Compound	Symmetry	Theory	Remark	Result
Cmcm SrSn (111) on a Fm-3m NaF (100) substrate	-	r2SCAN+rVV10	this method failed a lab check: work of separation	work of separation 0.359 J/m²
Fm-3m YH2 (110) on a F-43m BeSe (110) substrate	-	r2SCAN+rVV10	-	shortest distance across 1.48 Å; interface dipole -2.25 eV
Pnma CoB (210) on a Pnma MoO3 (100) substrate	-	r2SCAN+rVV10	this method failed a lab check: work of separation	work of separation 1.09 J/m²
Cu2Mg11S12	P-3m1	r²SCAN	-	bulk modulus 81 GPa
P6222 NbSi2(10-10) on F-43m BAs(110)	-	r2SCAN+rVV10	-	shortest distance across 2.10 Å; interface dipole -1.52 eV
single-layer PtSe2/ZrSiS interface	-	r2SCAN+rVV10	-	unrelaxed work of separation 0.311 J/m²; spacing 3.14 Å; work function of the contact 4.88 eV; change of vacuum level on adding the sheet 0.0974 eV
TaMoNiB2	Imm2	r²SCAN	-	net moment 0.00 μB per atom
Fm-3m Mg2Si (110) on a R-3m RbLaO2 (10-14) substrate	-	r2SCAN+rVV10	-	work of separation 0.829 J/m²; shortest distance across 1.95 Å; interface dipole 2.68 eV
Y/Ge (110) interface	-	r2SCAN with HSE06 band edges	-	electron barrier 0.604 eV; hole barrier 0.0487 eV
Nb (110)/β-gallia-structured Al2O3 (100) stack	-	r2SCAN+rVV10	-	spacing 2.45 Å
P63mc AlN(10-10) on P3121 Te(10-10)	-	r2SCAN+rVV10 with HSE06 band edges	-	valence offset (film less substrate) -1.98 eV; conduction offset (film less substrate) 3.25 eV
Fm-3m Cu (110) deposited on R-3m B6P (10-11)	-	r2SCAN+rVV10 with HSE06 band edges	this method failed a lab check: a barrier's change between two metals on one substrate	electron barrier 1.65 eV; hole barrier 1.55 eV
F-43m GaSb(110) on Pnma BaCu2Se2(001)	-	r2SCAN+rVV10	-	work of separation 0.918 J/m²; shortest distance across 2.43 Å; interface dipole -0.427 eV
R-3m Sb(0001) on I-42m Cu2CdSnTe4(101)	-	r2SCAN+rVV10 with HSE06 band edges	this method failed a lab check: a barrier's change between two metals on one substrate	electron barrier 0.387 eV; hole barrier 0.125 eV
R-3c Al2O3 (0001)/R-3m Sb2Te3 (0001) heterostructure	-	r2SCAN+rVV10 with HSE06 band edges	-	valence offset (film less substrate) -2.83 eV; conduction offset (film less substrate) 5.15 eV
Fm-3m Pt (111) on a Pm-3m BaZrO3 (110) substrate, lattice match 3	-	r2SCAN+rVV10	this method failed a lab check: work of separation	work of separation 1.55 J/m²